{"formula": "ScGaGeSiO7", "sg": "P1", "xc": "r²SCAN", "density [g/cm^3]": 4.389, "⟨dNN⟩ [Å]": 1.741, "lattice parameter along the a axis [Å]": 4.803, "cell parameter along the b axis [Å]": 5.181, "unit-cell edge length c [Å]": 5.306, "mean Sc–neighbor distance (6 nearest neighbors) [Å]": 2.130}
{"formula": "Pb6SeSTe4", "sg": "Cmmm", "xc": "GFN1-xTB (tight binding)", "Debye temperature (elastic) [K]": 246.2}